Simulation summary

| Formula | Space group | Functional | Remark | Result |
|---|---|---|---|---|
| Li2AgBi | F-43m | DFT (r2SCAN) | metallic, and in good metals electrons carry most of the heat | B/G ratio 2.50; longitudinal sound velocity 3.11 km s⁻¹; sound velocity v_T (shear mode) 1.59 km s⁻¹; average elastic wave velocity v_m 1.78 km s⁻¹; Debye temp. 196 K; κ_min 0.48 W/m-K |
| Ac2HgO4 | C2/m | DFT (r2SCAN) | - | Hg 5d PDOS per atom integrated over occupied states 9.6; Hg 5d-band center vs. VBM (occupied states) -6.33 eV; Ac 6d PDOS per atom integrated over occupied states 1.1; Ac 6d-band center vs. VBM (occupied states) -1.83 eV; Ac 5f PDOS per atom integrated over occupied states 0.4; Ac 5f-band center vs. VBM (occupied states) -1.30 eV |
| BaCa3Zn4 | P4/mmm | DFT (r2SCAN) | - | interband ε_2 at 3 eV 4.7; interband ε_2 at 5 eV 2.9 |
| Mg5Cu4Zn | P4/mmm | DFT (r2SCAN) | - | volume 15.6 Å3/atom |
| PbScInBr6 | P312 | r²SCAN+rVV10 shifted to the HSE06 gap | - | refractive index in the long-wavelength limit 2.08; high-frequency dielectric constant 4.34; optical constant n at 589 nm 2.19; long-wavelength birefringence 0.057; refractive-index anisotropy at 589 nm 0.068; constringence 12 |
| Sc2Ni2Zn | Immm | DFT (r2SCAN) | - | colour parameter L* 76; CIELAB red-green coordinate a* 0.00; CIELAB yellow-blue coordinate b* 0.00; chroma C* 0.00 |
| LaPd2In3 | P6/mmm | DFT (r2SCAN) | - | electric field gradient V_zz at La 8.32 ×10²¹ V/m²; EFG asymmetry (La) 0.00; absolute value of the nuclear quadrupole coupling constant of lanthanum 41.4 MHz; highest nuclear quadrupole resonance frequency of lanthanum 8.88 MHz; electric field gradient V_zz at Pd -1.09 ×10²¹ V/m²; EFG asymmetry (Pd) 0.00 |
| Pd2AuIn | Fm-3m | DFT (r2SCAN) | - | In 5p PDOS per atom integrated over occupied states 2.1; barycentre of the filled part of the In 5p band referenced to the Fermi energy -3.77 eV |
| BaAg2SiSe3S | Cm | r²SCAN+rVV10 | - | mass density 5.41 g/cm^3 |
| HgHfSe2 | R-3m | r²SCAN+rVV10 shifted to the HSE06 gap | - | index of refraction at 589 nm for light polarized perpendicular to the c-axis 4.56; refractive index n_c at 589 nm 3.20 |
| RhPd3Pt2 | P4/mmm | DFT (r2SCAN) | - | enthalpy of formation 0.01 eV/atom |
| Ba2GdGaS5 | P-1 | r²SCAN+rVV10 | - | absolute value of the nuclear quadrupole coupling constant of gallium 18.2 MHz; highest nuclear quadrupole resonance frequency of gallium 10.3 MHz |
| Ba2ZnGa3Sn4 | P-4m2 | DFT (r2SCAN) | - | Ga 4p PDOS per atom integrated over occupied states 2.3; barycentre of the filled part of the Ga 4p band referenced to the Fermi energy -3.74 eV; Sn 5s PDOS per atom integrated over occupied states 1.4; barycentre of the filled part of the Sn 5s band referenced to the Fermi energy -7.45 eV; Sn 5p PDOS per atom integrated over occupied states 3.0; barycentre of the filled part of the Sn 5p band referenced to the Fermi energy -2.97 eV |
| Sb4O4(SO4)(OH)2 | Pca21 | DFT (r2SCAN) | - | Sb 5s PDOS per atom integrated over occupied states 1.6; Sb 5s-band center vs. VBM (occupied states) -5.89 eV; Sb 5p PDOS per atom integrated over occupied states 1.5; Sb 5p-band center vs. VBM (occupied states) -3.49 eV; O 2p PDOS per atom integrated over occupied states 5.0; O 2p-band center vs. VBM (occupied states) -3.39 eV |
| Ba2PtIn2 | C2/m | DFT (r2SCAN) | - | compression modulus 33 GPa |
| Ca3YAg4 | P4/mmm | DFT (r2SCAN) | - | Y 4d PDOS per atom integrated over occupied states 2.3; barycentre of the filled part of the Y 4d band referenced to the Fermi energy -1.89 eV; Ag 4d PDOS per atom integrated over occupied states 9.9; barycentre of the filled part of the Ag 4d band referenced to the Fermi energy -5.10 eV |
| WRhIr4 | Cmmm | DFT (r2SCAN) | - | R(450 nm) 67 %; R(550 nm) 69 %; R(633 nm) 70 %; R(650 nm) 70 % |
| Pd3CrS4 | P-43m | DFT (r2SCAN) | - | volume-normalized absorption cross section of a small nanosphere in water (400–700 nm) 19 μm²/μm³; volume-normalized absorption cross section of a small nanosphere in water (700–1350 nm) 7.6 μm²/μm³ |
| MgSn(SO4)3 | R3c | DFT (r2SCAN) | - | enthalpy of formation -1.71 eV/atom |
| orthorhombic Ba2SiO4 | Pnma | DFT (r2SCAN) | - | B/G ratio 2.13; longitudinal sound velocity 4.89 km s⁻¹; sound velocity v_T (shear mode) 2.63 km s⁻¹; average elastic wave velocity v_m 2.94 km s⁻¹; Debye temp. 347 K; κ_min 0.89 W/m-K |
| CaLaAu2 | P21/m | DFT (r2SCAN) | - | enthalpy of formation -0.88 eV/atom |
| ScTiAu4 | P4/mmm | DFT (r2SCAN) | - | shortest Au–Au bond length 2.79 Å; nearest-neighbour Ti–Au distance 2.83 Å; nearest-neighbour Sc–Au distance 2.86 Å |
| SrCaAsBr | R3m | r²SCAN+rVV10 | - | hole effective mass m_h* in the (001) plane 1.8 mₑ; hole effective mass along [001] 3.3 mₑ |
| C4H4BaO6 | P212121 | r²SCAN + SOC | - | valence-band spin splitting 17 meV; conduction band spin-splitting energy 2 meV |